Within harmonic transition-state theory on optB88-vdW//rev-vdW-DF2, Si(CH₃)₃(OH)* dissociation into Si(CH₃)₃* and OH* on Mo(110) (remark: the same calculation in rev-vdW-DF2 missed its lab check on barriers) is found to have a log10 kf(200 °C) in s⁻¹ of 4.7, a log10 kf(300 °C) in s⁻¹ of 5.8, a log10 kf(400 °C) in s⁻¹ of 6.5, a log10 of the backward rate constant in site⁻¹ s⁻¹ at 300 °C and unit coverages of 1.9 and a base-10 logarithm of the reactive sticking coefficient at 300 °C of -1.8. Within harmonic transition-state theory on r2SCAN+rVV10//rev-vdW-DF2, the elementary step BH₃* → BH₂* + H* on Cl-covered Rh(111) with 4.0 preadsorbed Cl atoms per nm² (supercell area of 1.01 nm²) (remark: the same calculation in rev-vdW-DF2 missed its lab check on clean surfaces' barriers; the slab's lower magnetic state isn't used) is found to have a log10 kf(200 °C) in s⁻¹ of 12.2, a log10 kf(300 °C) in s⁻¹ of 12.5, a log10 kf(400 °C) in s⁻¹ of 12.7 and a log10 of the backward rate constant in site⁻¹ s⁻¹ at 300 °C and unit coverages of 11.7. Within harmonic transition-state theory on optB88-vdW//rev-vdW-DF2, NH₂NH(ads) → NHNH(ads) + H(ads) on the W(110) surface (remark: the same calculation in rev-vdW-DF2 missed its lab check on barriers) is found to have a log10 kf(200 °C) in s⁻¹ of 4.3, a log10 kf(300 °C) in s⁻¹ of 5.9, a log10 kf(400 °C) in s⁻¹ of 7.1 and a log10 of the backward rate constant in site⁻¹ s⁻¹ at 300 °C and unit coverages of -2.5. Within harmonic transition-state theory on RPBE//rev-vdW-DF2, the surface reaction HCN(a) → CH(a) + N(a) on Ru(0001) at a pre-existing CH coverage of 9.8 nm⁻² (supercell area of 1.02 nm²) is found to have a log10 kf(200 °C) in s⁻¹ of 4.0, a log10 kf(300 °C) in s⁻¹ of 5.6, a log10 kf(400 °C) in s⁻¹ of 6.7 and a log10 of the backward rate constant in site⁻¹ s⁻¹ at 300 °C and unit coverages of 0.5. Within harmonic transition-state theory on rev-vdW-DF2, the reaction Co(acac)2* → Co(CH3C(O)CHC(CH2)O)(acac)* + H* on Si-terminated CoSi2(111) (acac: acetylacetonate) (remark: this method missed its lab check on barriers) is found to have a log10 kf(200 °C) in s⁻¹ of 10.3, a log10 kf(300 °C) in s⁻¹ of 11.0, a log10 kf(400 °C) in s⁻¹ of 11.5, a log10 of the backward rate constant in site⁻¹ s⁻¹ at 300 °C and unit coverages of 4.9 and a base-10 logarithm of the reactive sticking coefficient at 300 °C of 0.0. Within harmonic transition-state theory on RPBE//rev-vdW-DF2, the reaction cyclo[CH2CH2CH2CH2CH2]* → cyclo[CH2CH2CH2CH2CH]* + H* on Si-terminated TiSi(210) (axes b < c < a) (remark: the reactant is unbound in this method, so this means little) is found to have a log10 kf(200 °C) in s⁻¹ of -0.9, a log10 kf(300 °C) in s⁻¹ of 1.2 and a log10 kf(400 °C) in s⁻¹ of 2.8. the reaction Al(N(CH3)2)(EtCp)* → Al(N(CH3)2)* + (EtCp)* on Al/Ni-terminated NiAl(110) was studied in harmonic transition-state theory on rev-vdW-DF2 (remark: this method missed its lab check on barriers; no saddle, as the path falls straight to the products), where its log10 kf(200 °C) in s⁻¹ equals 2.1, its log10 kf(300 °C) in s⁻¹ equals 4.1, its log10 kf(400 °C) in s⁻¹ equals 5.5 and its log10 of the backward rate constant in site⁻¹ s⁻¹ at 300 °C and unit coverages equals 8.9. AlBr₃* → AlBr₂* + Br* on the Al-terminated Al₃Ti(110) surface was studied in harmonic transition-state theory on optB88-vdW//rev-vdW-DF2 (remark: the same calculation in rev-vdW-DF2 missed its lab check on barriers), where its log10 kf(200 °C) in s⁻¹ equals 11.4, its log10 kf(300 °C) in s⁻¹ equals 11.6, its log10 kf(400 °C) in s⁻¹ equals 11.7, its log10 of the backward rate constant in site⁻¹ s⁻¹ at 300 °C and unit coverages equals 11.9 and its base-10 logarithm of the reactive sticking coefficient at 300 °C equals 0.0. CH₃N(CH₂)CH₃(a) → CH₃N(CH₂)CH₂(a) + H(a) on RhAl(110)-Al/Rh was studied in harmonic transition-state theory on r2SCAN+rVV10//rev-vdW-DF2 (remark: the same calculation in rev-vdW-DF2 missed its lab check on barriers), where its log10 kf(200 °C) in s⁻¹ equals 6.5, its log10 kf(300 °C) in s⁻¹ equals 7.6, its log10 kf(400 °C) in s⁻¹ equals 8.4 and its log10 of the backward rate constant in site⁻¹ s⁻¹ at 300 °C and unit coverages equals 5.9. Within harmonic transition-state theory on r2SCAN+rVV10//rev-vdW-DF2, the reaction Al(C2H5)3* + CoCl2* → Al(C2H5)3Cl* + CoCl* on Al/Co-terminated CoAl(110) (remark: the same calculation in rev-vdW-DF2 missed its lab check on barriers; the energy of spin polarization is rev-vdW-DF2's; may be too high, as its change with spin is borrowed; only an estimate, as no saddle converged; the slab's lower magnetic state isn't used) is found to have a base-10 logarithm of the per-site forward rate constant in s⁻¹ at 200 °C and unit coverages of 11.3, a base-10 logarithm of the per-site forward rate constant in s⁻¹ at 300 °C and unit coverages of 11.4 and a base-10 logarithm of the per-site forward rate constant in s⁻¹ at 400 °C and unit coverages of 11.5. Within harmonic transition-state theory on optB88-vdW//rev-vdW-DF2, the reaction IrO(MeCp)* → Ir(MeCp)* + O* on Ir(211) (remark: the same calculation in rev-vdW-DF2 missed its lab check on barriers) is found to have a log10 kf(200 °C) in s⁻¹ of 9.2, a log10 kf(300 °C) in s⁻¹ of 9.9, a log10 kf(400 °C) in s⁻¹ of 10.3 and a log10 of the backward rate constant in site⁻¹ s⁻¹ at 300 °C and unit coverages of 0.7. breakdown of Ir(C₂H₅)F₅ already adsorbed on Al/Ir-terminated IrAl(110) into IrF₅* and C₂H₅* was studied in harmonic transition-state theory on r2SCAN+rVV10//rev-vdW-DF2 (remark: the same calculation in rev-vdW-DF2 missed its lab check on barriers; only an estimate, as no saddle converged), where its log10 kf(200 °C) in s⁻¹ equals 5.6, its log10 kf(300 °C) in s⁻¹ equals 7.1, its log10 kf(400 °C) in s⁻¹ equals 8.1 and its log10 of the backward rate constant in site⁻¹ s⁻¹ at 300 °C and unit coverages equals -1.3. Within harmonic transition-state theory on RPBE//rev-vdW-DF2, the reaction MoO(NH)(OH)Cl* → MoO(OH)Cl* + NH* on Mo/N-terminated β-Mo2N(001) is found to have a log10 kf(200 °C) in s⁻¹ of -2.6, a log10 kf(300 °C) in s⁻¹ of 0.2, a log10 kf(400 °C) in s⁻¹ of 2.1 and a log10 of the backward rate constant in site⁻¹ s⁻¹ at 300 °C and unit coverages of 2.9. Within harmonic transition-state theory on r2SCAN+rVV10//rev-vdW-DF2, the reaction CO* → C* + O* on Si-terminated hexagonal MoSi2(10-11) (remark: the same calculation in rev-vdW-DF2 missed its lab check on barriers) is found to have a log10 kf(200 °C) in s⁻¹ of 0.7, a log10 kf(300 °C) in s⁻¹ of 2.6, a log10 kf(400 °C) in s⁻¹ of 4.0, a log10 of the backward rate constant in site⁻¹ s⁻¹ at 300 °C and unit coverages of -5.5 and a base-10 logarithm of the reactive sticking coefficient at 300 °C of -1.1. the reaction of adsorbed Al(CH₃CH(CH₂)CH₃)2 with adsorbed TiBr₄ to form adsorbed Al(CH₃CH(CH₂)CH₃)2Br and TiBr₃ on the Al-terminated (110) surface of γ-TiAl was studied in harmonic transition-state theory on r2SCAN+rVV10//rev-vdW-DF2 (remark: the same calculation in rev-vdW-DF2 missed its lab check on barriers; the energy of spin polarization is rev-vdW-DF2's; the program warned about an electronic state; close to its periodic image, so may depend on the cell's size; a lower minimum lies just before the saddle; the slab's lower magnetic state isn't used), where its base-10 logarithm of the per-site forward rate constant in s⁻¹ at 200 °C and unit coverages equals 9.5, its base-10 logarithm of the per-site forward rate constant in s⁻¹ at 300 °C and unit coverages equals 10.0 and its base-10 logarithm of the per-site forward rate constant in s⁻¹ at 400 °C and unit coverages equals 10.4. the dissociation of adsorbed SiHI₂ into adsorbed SiI₂ and H on Ni/Si-terminated NiSi(010) (b < a < c setting) was studied in harmonic transition-state theory on r2SCAN+rVV10//rev-vdW-DF2 (remark: the same calculation in rev-vdW-DF2 missed its lab check on barriers; a bond is so stretched that an adsorbate may be little more than its pieces; the barrier may be far too high, as the path may not begin at the reactant's lowest pose), where its log10 kf(200 °C) in s⁻¹ equals 10.8, its log10 kf(300 °C) in s⁻¹ equals 11.2 and its log10 kf(400 °C) in s⁻¹ equals 11.5. Within harmonic transition-state theory on optB88-vdW//rev-vdW-DF2, *CH₂C → *CHC + *H on C54-TiSi₂(111) (Si-terminated) (remark: the same calculation in rev-vdW-DF2 missed its lab check on barriers) is found to have a log10 kf(200 °C) in s⁻¹ of 2.7, a log10 kf(300 °C) in s⁻¹ of 4.5, a log10 kf(400 °C) in s⁻¹ of 5.8 and a log10 of the backward rate constant in site⁻¹ s⁻¹ at 300 °C and unit coverages of 6.7. Within harmonic transition-state theory on rev-vdW-DF2, the reaction cyclo[C(CHCH)CHCHCHCH]* → cyclo[C(CHC)CHCHCHCH]* + H* on Ni(111) (remark: this method missed its lab check on barriers) is found to have a log10 kf(200 °C) in s⁻¹ of 8.1, a log10 kf(300 °C) in s⁻¹ of 9.0, a log10 kf(400 °C) in s⁻¹ of 9.6 and a log10 of the backward rate constant in site⁻¹ s⁻¹ at 300 °C and unit coverages of 8.1. the reaction C2H6* → C2H5* + H* on Al/Sc-terminated Al3Sc(111) was studied in harmonic transition-state theory on RPBE//rev-vdW-DF2 (remark: the reactant is unbound in this method, so this means little), where its log10 kf(200 °C) in s⁻¹ equals -3.3, its log10 kf(300 °C) in s⁻¹ equals -0.6 and its log10 kf(400 °C) in s⁻¹ equals 1.3. CH₃CCH₃(a) → CH₃CCH₂(a) + H(a) on CoSi(100)-Co/Si was studied in harmonic transition-state theory on optB88-vdW//rev-vdW-DF2 (remark: the same calculation in rev-vdW-DF2 missed its lab check on barriers), where its log10 kf(200 °C) in s⁻¹ equals 11.1, its log10 kf(300 °C) in s⁻¹ equals 11.5, its log10 kf(400 °C) in s⁻¹ equals 11.8 and its log10 of the backward rate constant in site⁻¹ s⁻¹ at 300 °C and unit coverages equals 9.5. the surface reaction RuH* + H* → Ru* + H₂* on the Al-terminated RuAl(100) surface was studied in harmonic transition-state theory on rev-vdW-DF2 (remark: this method missed its lab check on barriers; the saddle is only one stage's, and another may be higher; DFT didn't follow the whole path), where its base-10 logarithm of the per-site forward rate constant in s⁻¹ at 200 °C and unit coverages equals 9.2, its base-10 logarithm of the per-site forward rate constant in s⁻¹ at 300 °C and unit coverages equals 10.5 and its base-10 logarithm of the per-site forward rate constant in s⁻¹ at 400 °C and unit coverages equals 11.4. Within harmonic transition-state theory on r2SCAN+rVV10//rev-vdW-DF2, CH₃C(CH₂)NCHC* → CH₂C(CH₂)NCHC* + H* on the Si-terminated NiSi₂(111) surface (remark: the same calculation in rev-vdW-DF2 missed its lab check on barriers) is found to have a log10 kf(200 °C) in s⁻¹ of 6.7, a log10 kf(300 °C) in s⁻¹ of 7.6, a log10 kf(400 °C) in s⁻¹ of 8.3 and a log10 of the backward rate constant in site⁻¹ s⁻¹ at 300 °C and unit coverages of 3.9. the elementary step Ta(NH₃)F₃* → Ta(NH₂)(HF)F₂* on the N termination of ε-TaN(101̄1) was studied in harmonic transition-state theory on r2SCAN+rVV10//rev-vdW-DF2 (remark: the same calculation in rev-vdW-DF2 missed its lab check on barriers; the saddle has no imaginary mode on a rigid slab; a lower path, on which other bonds change too, may exist), where its log10 kf(200 °C) in s⁻¹ equals -8.9, its log10 kf(300 °C) in s⁻¹ equals -5.0, its log10 kf(400 °C) in s⁻¹ equals -2.3 and its log10 of the reverse rate coefficient in s⁻¹ at 300 °C equals 5.0. Within harmonic transition-state theory on RPBE//rev-vdW-DF2, CH₃C* -> CH₂C* + H* on IrSi(011) with Si termination, in the b < a < c setting is found to have a log10 kf(200 °C) in s⁻¹ of 2.6, a log10 kf(300 °C) in s⁻¹ of 4.2, a log10 kf(400 °C) in s⁻¹ of 5.4 and a log10 of the backward rate constant in site⁻¹ s⁻¹ at 300 °C and unit coverages of 5.5.